DFT results

Y₅Ga₂Bi₂ (No. 64) was studied in r²SCAN+rVV10, where its stiffness coefficient c44 equals 34.5 GPa, its stiffness coefficient c55 equals 44.4 GPa and its stiffness coefficient c66 equals 17.2 GPa.
Within r2SCAN, Ra₂CdGe₂O₇ (No. 113) is found to have a theoretical smallest same-k valence-to-conduction gap with SOC of 3.37 eV.
K₄AgCd₃F₁₂ (No. 229) was studied in r2SCAN, where its principal component of the electric field gradient at the potassium site equals 0.25 ×10²¹ V/m², its (V_xx − V_yy)/V_zz at the K site equals 0.98, its K NQCC (absolute value) equals 0.367 MHz, its position of the highest-frequency peak in the potassium NQR spectrum equals 0.211 MHz, its principal component of the electric field gradient at the silver site equals 27.3 ×10²¹ V/m² and its (V_xx − V_yy)/V_zz at the Ag site equals 0.00.
Within HSE06, Ba₄PI₂Br (No. 10) is found to have a theoretical electronic band gap of 0.0 eV.